First-principles data

HSE06@PBE gives CdMgSSe in P3m1 a calculated VBM–CBM gap of 2.35 eV. r2SCAN predicts that a neutral vacancy on the Ti sublattice (site 1 of 3) in Ti5W2HfC8 in C2/m (vs. pure elements, 32 atoms/cell) has an energy of formation of 7.11 eV. MACE-MPA-0 (machine-learned potential) predicts that SeS3 in Im-3m (remark: doubtful: the cell and its end members may not have kept one structure) has a ΔE_mix vs. Pm-3m S and Pm-3m Se of 3.110 meV/atom. PBE predicts that the (010) surface of Ru2P in Pnma (7.7 Å film) has an electron work function of 4.87 eV. PBE gives a Co9NbTa2(0001) slab in P-3m1 (18.9 Å thick layer) an electron work function of 4.89 eV. rev-vdW-DF2 gives an isolated sheet of ordered W0.5Mo0.5O3 in Pmn21 (N = 2 layers) a harmonic mean of the directional hole effective masses of 1.213 m₀. HSE06@PBE predicts that an AlIn2N3(100) slab in Cmc21 (10.3 Å thick layer) has an IP of 6.00 eV. PBEsol predicts that a neutral Cd vacancy (next to 4 S) in Cd2SSe in P3m1 (32-atom cell) (remark: doubtful: the moment doesn't fit the electron count, so bands are partly filled on this k-mesh) has a calculated largest spacing between adjacent energy levels near the Fermi level of 0.886 eV and a calculated energy separation between the highest filled and lowest empty states of 0.000 eV.